Task: estimate the a collision-limit estimate on r2SCAN-D4//PBE0-D3(BJ) result for the gas-phase reaction SbH2I → SbH2 + I (remark: not checked against measurements).
Answer: upper-bound log10 k(p→∞) at 200 °C, with k in s⁻¹ -6.8, upper-bound log10 k(p→∞) at 300 °C, with k in s⁻¹ -2.9 and upper-bound log10 k(p→∞) at 400 °C, with k in s⁻¹ -0.1

Q: What does r2SCAN+rVV10 give for one Ne atom in amorphous SiOCN with 11% H (modelled as Si40O40N18C10H14) (at one cell's bottleneck, in a ring of 7 Si, 2 N and 5 O atoms, centred 1.73 Å from the nearest atom of the undisturbed glass, closest contact Ne to O 2.31 Å, at the transition state) (remark: the glass is a bond-switching model)?
A: The Bader charge on Ne is -0.04 e, the largest shift in position of a host atom is 1.27 Å and the strain energy E_strain of the host glass is 0.43 eV.

Task: estimate the optB88-vdW//rev-vdW-DF2 result for SiFN(CH3)2 adsorbed on Ni/Si-terminated NiSi(111) (remark: the same calculation in rev-vdW-DF2 missed its lab check; the surface itself rearranges).
Answer: E_form relative to CH4, NH3, SiH4, HF and H2 gases -1.20 eV

Q: What does rev-vdW-DF2 give for Al/Ir-terminated IrAl(110) with adsorbed CCHCHCCC?
A: The minimum bond length from adsorbed-species carbon to surface iridium is 1.98 Å, the minimum bond length from adsorbed-species carbon to surface aluminum is 2.05 Å, the longest C-C bond length in the adsorbate is 1.41 Å and the C–H bond distance in the adsorbate is 1.09 Å.

Q: What does scalar-relativistic CCSD(T) give for a single gas-phase pair of neutral S and Cd atoms (lowest electronic state found, relative to the separated-atom limit) (remark: not checked against measurements)?
A: The E_int at R = 1.2 Å is 46.24 eV, the E_int at R = 1.3 Å is 30.13 eV, the E_int at R = 1.4 Å is 19.38 eV, the E_int at R = 1.5 Å is 12.12 eV, the E_int at R = 1.6 Å is 7.214 eV and the E_int at R = 1.8 Å is 1.804 eV.

Q: What does scalar-relativistic r2SCAN give for a single gas-phase pair of neutral Xe and Au atoms (lowest electronic state found, relative to the separated-atom limit) (remark: not checked against measurements)?
A: The E_int at R = 0.4 Å is 9013.1 eV, the E_int at R = 0.45 Å is 6306.9 eV, the E_int at R = 0.5 Å is 4571.5 eV, the E_int at R = 0.6 Å is 2562.6 eV, the E_int at R = 0.7 Å is 1486.0 eV and the E_int at R = 0.8 Å is 898.1 eV.

Q: What does DFT (PBEsol) give for the band of the Hf-O stretch of OH bonded to Hf (one mode per cell) at the reacting site before the step O-H* + Hf(OMe)4 → O-Hf(OMe)3* + MeOH on hydroxylated (-111)-oriented monoclinic HfO2 surface with 2.3 × 10¹⁴ terminal and 2.3 × 10¹⁴ bridging OH per cm² (A_cell = 1.3 nm²) (remark: such values missed their lab check in r2SCAN+rVV10; less sure, as it couples to atoms that were held)?
A: The band position (harmonic approximation) is 513 cm⁻¹.

Q: What does r2SCAN meta-GGA give for a Ga atom (bonded to 5 O at 1.87 to 2.06 Å) in am-Ga2O3 (defect-free quenched configuration #3) (remark: such values missed their lab check; a learned potential made the glass)?
A: The ⁷¹Ga QCC (C_Q) is 10.7 MHz and the η (EFG) is 0.84.